Calculated properties

hydroxylated m-HfO2(-111) slab with 2.3 singly coordinated and 2.3 bridge-bonded OH groups per nm² of surface, C atom (in C6H18N3Sn; bonded to 3 H and N; one of 6 alike) of the adsorbed product of the step O-H* + Sn(NMe2)4 → O-Sn(NMe2)3* + HNMe2, coverage 0.76 per nm² | r2SCAN ΔSCF on r2SCAN+rVV10 geometries (remark: not checked against measurements; the product may have lower forms) | C 1s core-level shift relative to C bonded to 3 H and N in gas-phase Sn(NMe2)4 -0.58 eV | initial-state contribution to ΔEB(C 1s), referenced to the C site with one N and 3 H neighbors in Sn[N(CH3)2]4(g) 0.62 eV | screening contribution to the C 1s binding-energy shift relative to C bonded to 3 H and N in tetrakis(dimethylamido)tin vapour -1.20 eV